Simulation summary

NdMnSbO [P4/nmm]; r²SCAN; mean onsite force constant of the neodymium atoms: 165 N/m; mean onsite force constant of the manganese atoms: 98 N/m; mean onsite force constant of the antimony atoms: 116 N/m; mean onsite force constant of the oxygen atoms: 142 N/m
AuAlTe [C2/m]; r2SCAN+rVV10; mean onsite force constant of the gold atoms: 119 N/m; mean onsite force constant of the aluminum atoms: 136 N/m; mean onsite force constant of the tellurium atoms: 99 N/m
AgCuPS4 [I-4]; r²SCAN; mean onsite force constant of the silver atoms: 58 N/m; mean onsite force constant of the copper atoms: 84 N/m; mean onsite force constant of the phosphorus atoms: 319 N/m; mean onsite force constant of the sulfur atoms: 151 N/m
PtTe2 [P-3m1]; r2SCAN+rVV10; mean onsite force constant of the platinum atoms: 195 N/m; mean onsite force constant of the tellurium atoms: 126 N/m
Mg2HgZnSe4 [I-42m]; r2SCAN+rVV10; mean onsite force constant of the magnesium atoms: 101 N/m; mean onsite force constant of the mercury atoms: 69 N/m; mean onsite force constant of the zinc atoms: 98 N/m; mean onsite force constant of the selenium atoms: 120 N/m
La3AgGeS7 [P63]; r²SCAN; mean onsite force constant of the silver atoms: 98 N/m; mean onsite force constant of the lanthanum atoms: 106 N/m; mean onsite force constant of the germanium atoms: 263 N/m; mean onsite force constant of the sulfur atoms: 114 N/m
La(SO4)Cl [P21/c]; r²SCAN; mean onsite force constant of the lanthanum atoms: 156 N/m; mean onsite force constant of the sulfur atoms: 1228 N/m; mean onsite force constant of the chlorine atoms: 67 N/m; mean onsite force constant of the oxygen atoms: 356 N/m
Mg2CdSe3 [Cc]; r2SCAN+rVV10; mean onsite force constant of the magnesium atoms: 99 N/m; mean onsite force constant of the cadmium atoms: 90 N/m; mean onsite force constant of the selenium atoms: 115 N/m
NiAs-type PtSb; r²SCAN; mean onsite force constant of the platinum atoms: 111 N/m; mean onsite force constant of the antimony atoms: 118 N/m
CuAuF5 [C2/c]; r2SCAN+rVV10; mean onsite force constant of the copper atoms: 229 N/m; mean onsite force constant of the gold atoms: 535 N/m; mean onsite force constant of the fluorine atoms: 150 N/m
Hg2SO4 [P2/c]; r2SCAN+rVV10; mean onsite force constant of the mercury atoms: 131 N/m; mean onsite force constant of the sulfur atoms: 1143 N/m; mean onsite force constant of the oxygen atoms: 342 N/m
Nb2Co2InSb [I-42d]; r²SCAN; mean onsite force constant of the niobium atoms: 205 N/m; mean onsite force constant of the cobalt atoms: 200 N/m; mean onsite force constant of the indium atoms: 185 N/m; mean onsite force constant of the antimony atoms: 225 N/m
MnF2 [Pa-3]; r2SCAN+U; mean onsite force constant of the manganese atoms: 150 N/m; mean onsite force constant of the fluorine atoms: 92 N/m
SrV2O(PO4)2 [Pnma]; r2SCAN+U; mean onsite force constant of the strontium atoms: 125 N/m; mean onsite force constant of the vanadium atoms: 314 N/m; mean onsite force constant of the phosphorus atoms: 1020 N/m; mean onsite force constant of the oxygen atoms: 334 N/m
Sr3V2O6 [P-1]; r2SCAN+U; mean onsite force constant of the strontium atoms: 130 N/m; mean onsite force constant of the vanadium atoms: 299 N/m; mean onsite force constant of the oxygen atoms: 155 N/m
MgCrSe2 [P4/mmm]; r²SCAN; mean onsite force constant of the magnesium atoms: 69 N/m; mean onsite force constant of the chromium atoms: 78 N/m; mean onsite force constant of the selenium atoms: 88 N/m
TbCuB5O10 [Ibam]; r²SCAN; mean onsite force constant of the terbium atoms: 244 N/m; mean onsite force constant of the copper atoms: 216 N/m; mean onsite force constant of the boron atoms: 601 N/m; mean onsite force constant of the oxygen atoms: 403 N/m
NiTi3V2(PO4)6 [R3]; r2SCAN+U; mean onsite force constant of the nickel atoms: 222 N/m; mean onsite force constant of the titanium atoms: 404 N/m; mean onsite force constant of the vanadium atoms: 179 N/m; mean onsite force constant of the phosphorus atoms: 988 N/m; mean onsite force constant of the oxygen atoms: 354 N/m
SrPt(BO3)2 [R-3]; r²SCAN; mean onsite force constant of the strontium atoms: 114 N/m; mean onsite force constant of the platinum atoms: 720 N/m; mean onsite force constant of the boron atoms: 602 N/m; mean onsite force constant of the oxygen atoms: 352 N/m
TlHgAsS3 [Cmce]; r2SCAN+rVV10; mean onsite force constant of the thallium atoms: 28 N/m; mean onsite force constant of the mercury atoms: 75 N/m; mean onsite force constant of the arsenic atoms: 187 N/m; mean onsite force constant of the sulfur atoms: 107 N/m
tetragonal BaMoO4; r²SCAN; mean onsite force constant of the barium atoms: 94 N/m; mean onsite force constant of the molybdenum atoms: 954 N/m; mean onsite force constant of the oxygen atoms: 241 N/m
Rb2LiCoH6 [P-3m1]; r²SCAN; mean onsite force constant of the rubidium atoms: 32 N/m; mean onsite force constant of the lithium atoms: 72 N/m; mean onsite force constant of the cobalt atoms: 452 N/m; mean onsite force constant of the hydrogen atoms: 79 N/m
Fe2(SeO3)3 [P63/m]; r2SCAN+U; mean onsite force constant of the iron atoms: 246 N/m; mean onsite force constant of the selenium atoms: 542 N/m; mean onsite force constant of the oxygen atoms: 231 N/m
LaZn3As3 [Pnma]; r²SCAN; mean onsite force constant of the lanthanum atoms: 81 N/m; mean onsite force constant of the zinc atoms: 80 N/m; mean onsite force constant of the arsenic atoms: 122 N/m
ZnS [P3m1]; r²SCAN; mean onsite force constant of the zinc atoms: 112 N/m; mean onsite force constant of the sulfur atoms: 158 N/m
SrRu2P2 [I4/mmm]; r²SCAN; mean onsite force constant of the strontium atoms: 58 N/m; mean onsite force constant of the ruthenium atoms: 278 N/m; mean onsite force constant of the phosphorus atoms: 208 N/m
Nb2MoO6 [P2/c]; r2SCAN+U; mean onsite force constant of the niobium atoms: 400 N/m; mean onsite force constant of the molybdenum atoms: 293 N/m; mean onsite force constant of the oxygen atoms: 204 N/m
CaBiO(PO4) [P-1]; r²SCAN; mean onsite force constant of the calcium atoms: 113 N/m; mean onsite force constant of the bismuth atoms: 246 N/m; mean onsite force constant of the phosphorus atoms: 990 N/m; mean onsite force constant of the oxygen atoms: 287 N/m
Sr2Sn3O8 [P63mc]; r²SCAN; mean onsite force constant of the strontium atoms: 142 N/m; mean onsite force constant of the tin atoms: 395 N/m; mean onsite force constant of the oxygen atoms: 189 N/m
Ba2NiTe4O10Cl2 [P-1]; r2SCAN+U; mean onsite force constant of the barium atoms: 91 N/m; mean onsite force constant of the nickel atoms: 179 N/m; mean onsite force constant of the tellurium atoms: 442 N/m; mean onsite force constant of the chlorine atoms: 50 N/m; mean onsite force constant of the oxygen atoms: 201 N/m
CaHBr [P4/nmm]; r2SCAN+rVV10; mean onsite force constant of the calcium atoms: 91 N/m; mean onsite force constant of the hydrogen atoms: 54 N/m; mean onsite force constant of the bromine atoms: 56 N/m
BaZnOS [Cmcm]; r²SCAN; mean onsite force constant of the barium atoms: 84 N/m; mean onsite force constant of the zinc atoms: 145 N/m; mean onsite force constant of the oxygen atoms: 123 N/m; mean onsite force constant of the sulfur atoms: 113 N/m